* La6PSb5 (space group C2/m): DFT-r2SCAN mean La–neighbor distance (6 nearest neighbors) 3.241 Å
* LaSc3Lu4S12 (space group Pm): DFT-r2SCAN mean La–neighbor distance (6 nearest neighbors) 2.923 Å, mean Sc–neighbor distance (6 nearest neighbors) 2.725 Å
* La3PS2 (space group C2/m): DFT-r2SCAN mean La–neighbor distance (6 nearest neighbors) 2.973 Å